Q: What does r2SCAN give for CdGeIn₂N₄ in I-42m?
A: The atomic volume is 14 Å³ per atom.

Q: What does r²SCAN+SOC give for a (0001)-oriented FOSm surface in R-3m (t_film = 12.8 Å) (remark: doubtful: it includes the strain energy of another functional's geometry)?
A: The E_surf is 1.2 J/m^2.

Q: What does MACE-MPA-0 (machine-learned potential) give for a Bi substitutional on Cr in 2H-CrS₂ (1/8 substitution) (remark: doubtful: it includes the strain energy of another functional's geometry)?
A: The substitution energy E_sub is 4.1 eV.

Task: estimate the LDA result for the (010) surface of K2HgTe2 in C2/m (3.5 Å film).
Answer: calculated band gap E_g 1.6 eV

Task: estimate the BEEF-vdW result for a (100) film of CuNiO2 (about 7 Å thick (on the ordered crystal's own axes), with Na for the outermost Cu).
Answer: work function 4.9 eV

Q: What does AM05 give for Hg substituting for Au in Pd2NiAu in P4/mmm (1 in 8) (remark: doubtful: the average over energy may be far from the value at the Fermi level itself, and can even change the other way)?
A: The electron spin polarization in an energy window around E_F is -50.50 %.

Task: estimate the r2SCAN result for a neutral missing Hf atom (site 1 of 4) in ordered Hf₀.₈₇₅Zr₀.₁₂₅N in P-1 (supercell of 32 atoms).
Answer: N(E) within ~0.4 eV of E_F 0.248 states/eV per atom

Q: What does PBEsol give for a (101)-oriented CaF₃Rb surface in P4/mbm (t_film = 14.5 Å)?
A: The EA is 1.9 eV.

Q: What does r²SCAN+rVV10 give for a Ge substitutional on W in monoclinic MgO₄W (1/8 substitution)?
A: The calculated gap between the highest occupied and lowest unoccupied levels is 0.943 eV.

Task: estimate the r²SCAN+D3(BJ) result for a sheet of HfPt2S6 in R-3 (1 layer).
Answer: hole effective mass m_h* harmonically averaged over directions 2.355 m₀

Q: What does HISS give for a (11-20)-oriented BaPtZn surface in P-6m2 (t_film = 13.2 Å) (remark: doubtful)?
A: The work function is 2.8 eV.

Q: What does PBEsol give for Al₃Hf₃PdRh₂ in P-62m?
A: The formation energy is -0.8 eV/atom.

Q: What does r2SCAN give for a (100)-oriented AgNbSe₃ surface in Cmcm (t_film = 5.2 Å)?
A: The E_surf is 0.9 J/m^2.

Task: estimate the r²SCAN+rVV10 result for a Mn substitutional on Fe in CoFeScSi₂ in I-4m2 (1/5 substitution).
Answer: N(E) within ~0.4 eV of E_F 0.501 states/eV per atom, electron spin polarization in an energy window around E_F -8.33 %, total magnetic moment per cell 2.873 μB and maximum atom-resolved spin moment 2.772 μB

Q: What does HSE06+D3(BJ) give for TaTe₈V₃ in P-6m2?
A: The N(E) within ~0.4 eV of E_F is 0.287 states/eV per atom, the electron spin polarization in an energy window around E_F is 27.07 % and the maximum atom-resolved spin moment is 1.583 μB.

Q: What does r2SCAN give for a (001)-oriented Cu₆NiPt₅ surface in Immm (t_film = 5.7 Å)?
A: The work function is 5.2 eV.